Simulation summary

amorphous InSbSe (atomic ratio In:Sb:Se = 15:5:80) by r2SCAN with HSE06's shift → calculated Tauc gap 1.453 eV
Sc2AuZn3 (space group Pmm2, no. 25), recoil-free γ-ray resonance absorption by gold-197 by DFT (r2SCAN) → gold quadrupole splitting Δ 4.17 mm/s, Au-site Vzz 39.3 ×10²¹ V/m², EFG asymmetry (Au) 0.01
PdAuSn4 (space group P4/mmm, no. 123), recoil-free γ-ray resonance absorption by gold-197 by DFT (r2SCAN) → gold quadrupole splitting Δ -0.05 mm/s
Cu2SnO3 (space group Imm2, no. 44), electron carriers by HSE06 + spin-orbit coupling → S (300 K, doping 1e+18 cm⁻³) -13 μV/K, S (300 K, doping 1e+19 cm⁻³) -15 μV/K, S (300 K, doping 1e+20 cm⁻³) -32 μV/K, S (300 K, doping 1e+21 cm⁻³) -16 μV/K
Sc2IrO6 (space group P42/mnm, no. 136) by r2SCAN + spin-orbit coupling → orbital moment μL of Ir for spins parallel to the c axis -0.008 μB, Ir orbital moment for magnetization along [1 −1 0] -0.030 μB
ZrOS (space group P213, no. 198), interstitial Zr, Δμ at the growth limit of lowest defect ΔHf by r2SCAN with HSE06 band edges → ΔEf(q = -4) with the Fermi energy at the VBM 21.84 eV
AgAuIn2Se4 (space group I-42m, no. 121) by r2SCAN+rVV10 → Au-site Vzz -6.14 ×10²¹ V/m², EFG asymmetry (Au) 0.00, Au quadrupolar coupling constant CQ (absolute value) 81.2 MHz, position of the highest-frequency peak in the gold NQR spectrum 40.6 MHz
NiV2S4 (space group C2/m, no. 12), neutral vanadium-site vacancy, V-rich growth conditions by DFT (r2SCAN) → defect formation energy (no ionic relaxation) 4.23 eV
HfTiMn2Ir2Al2 (space group P-4m2, no. 115) by DFT (r2SCAN) → EFG asymmetry (Mn) 0.58
LaFeRuP2 (space group I-4m2, no. 119) by r2SCAN + spin-orbit coupling → MAE/V 0.090 MJ/m³, MCA energy 0.048 meV per magnetic atom
AgCuCdSnSe4 (space group I-4, no. 82), Al substituting for Sn by hybrid DFT (HSE06) → (0/1-) defect level above the top of the valence band 0.03 eV, (0/1-) defect level below the bottom of the conduction band 0.58 eV
LaNiAuSi2 (space group I-4m2, no. 119) by DFT (r2SCAN) → La-site Vzz 0.43 ×10²¹ V/m², La quadrupolar coupling constant CQ (absolute value) 2.12 MHz, position of the highest-frequency peak in the lanthanum NQR spectrum 0.454 MHz